Simulation summary

| Compound | System | Method | Remark | XPS chemical shift of Ni 2p3/2 from the substrate component [eV] | Initial-state contribution to the Ni 2p3/2 core-level shift relative to the substrate peak [eV] | Ni 2p3/2 final-state shift vs. the substrate line [eV] |
|---|---|---|---|---|---|---|
| bare NiSi(010), in the setting Pnma, whose b is the shortest axis | surface Ni atom (bonded to 4 Si, and to Br and Ti of the adsorbate; 0.3 Å above the adsorbate-free surface's top heavy atom; one of 2 alike) beside reacted TiBr4 (split into Br3Ti (on Ni and Si) and Br (on Si)), coverage 0.89 per nm² | r2SCAN ΔSCF on r2SCAN+rVV10 geometries | its lab check passed, but had no case like this; the thin slab distorts; the surface is metastable, as it has a lower form; other products may be lower | -0.95 | -0.94 | -0.01 |